Computed values

NbS2Cl2 [C2/m], neutral S vacancy (site 2 of 2), 30-atom cell
functional: PBE+D3(BJ)
largest displacement magnitude among host-lattice atoms: 0.865 Å

hexagonal TaAs [P-6m2], neutral N interstitial (N_i), 36 atoms per supercell
functional: DFT (PBEsol)
largest displacement magnitude among host-lattice atoms: 0.090 Å

GeBi2Te4 [R-3m], neutral Ge interstitial, 28-atom cell
functional: rVV10
largest displacement magnitude among host-lattice atoms: 0.256 Å

orthorhombic Cs2SiAs2 [Ibam], neutral Li interstitial (Li_i), 30 atoms per supercell
functional: DFT (PBEsol)
largest displacement magnitude among host-lattice atoms: 0.497 Å

V2NbTe6 [C2/m], neutral V interstitial, 27-atom cell
functional: DFT (PBEsol)
largest displacement magnitude among host-lattice atoms: 0.133 Å

GeBiSbSe4 [R3m], neutral Se interstitial, 28-atom cell
functional: rev-vdW-DF2
largest displacement magnitude among host-lattice atoms: 1.177 Å

zinc blende InP, neutral In interstitial (In_i), 32 atoms per supercell
functional: r2SCAN meta-GGA
largest displacement magnitude among host-lattice atoms: 0.130 Å

monoclinic InGaAl4P4As2 [C2], neutral Ga interstitial (Ga_i), 48 atoms per supercell
functional: DFT (PBEsol)
largest displacement magnitude among host-lattice atoms: 0.152 Å

cubic Hf3N4 [I-43d], neutral N interstitial (N_i), 28 atoms per supercell
functional: r2SCAN meta-GGA
largest displacement magnitude among host-lattice atoms: 0.528 Å

tetragonal ZrO2, neutral O interstitial (O_i), 48 atoms per supercell
functional: DFT (PBEsol)
largest displacement magnitude among host-lattice atoms: 0.918 Å

tetragonal Hf2GeSiO8 [I-4m2], neutral O interstitial (O_i), 48 atoms per supercell
functional: DFT (PBEsol)
largest displacement magnitude among host-lattice atoms: 0.743 Å

orthorhombic SiGe7 [Pmm2], neutral Ge interstitial (Ge_i), 32 atoms per supercell
functional: DFT (PBE)
largest displacement magnitude among host-lattice atoms: 0.154 Å

monoclinic GaAl4As5 [Cm], neutral H interstitial (H_i), 30 atoms per supercell
functional: DFT (PBE)
largest displacement magnitude among host-lattice atoms: 0.494 Å

rock-salt PbSe [Fm-3m], neutral F interstitial, 32-atom cell
functional: DFT (PBE)
largest displacement magnitude among host-lattice atoms: 0.276 Å

tetragonal Li2PdH4 [I4/mmm], neutral H interstitial (H_i), 28 atoms per supercell
functional: DFT (PBEsol)
largest displacement magnitude among host-lattice atoms: 0.491 Å

4H-SiC [P63mc], neutral F interstitial, 32-atom cell
functional: DFT (PBEsol)
largest displacement magnitude among host-lattice atoms: 0.084 Å

tetragonal Hf2ZrTiO8 [I-42m], neutral missing O atom (V_O) (4-fold site), 24 atoms per supercell
functional: DFT (PBEsol)
largest displacement magnitude among host-lattice atoms: 0.230 Å

monoclinic MgCd2ZnS4 [Pm], neutral Cu interstitial (Cu_i), 32 atoms per supercell
functional: r2SCAN meta-GGA
largest displacement magnitude among host-lattice atoms: 0.200 Å

rock salt ScS [Fm-3m], neutral C interstitial (C_i), 32 atoms per supercell
functional: DFT (PBE)
largest displacement magnitude among host-lattice atoms: 0.919 Å

zinc-blende SiGe [F-43m], neutral H interstitial, 32-atom cell
functional: DFT (PBEsol)
largest displacement magnitude among host-lattice atoms: 0.511 Å

ε-FeSi [P213], neutral Li interstitial (Li_i), 32 atoms per supercell
functional: DFT (PBE)
largest displacement magnitude among host-lattice atoms: 0.349 Å

hexagonal Na6HgSb [P-6m2], neutral O interstitial (O_i), 24 atoms per supercell
functional: DFT (PBEsol)
largest displacement magnitude among host-lattice atoms: 0.273 Å

cubic Al3GaN4 [Pm-3m], neutral O interstitial (O_i), 32 atoms per supercell
functional: DFT (PBEsol)
largest displacement magnitude among host-lattice atoms: 0.637 Å

Ti2CSn MAX phase [P63/mmc], neutral H interstitial (H_i), 32 atoms per supercell
functional: DFT (PBE)
largest displacement magnitude among host-lattice atoms: 0.135 Å